## MoWS2Se2, Cl_S (next to 2 Mo and 1 W) in a sheet, substituted fraction x = 1/12
DFT-r2SCAN results
remark: doubtful
work function: 3.74 eV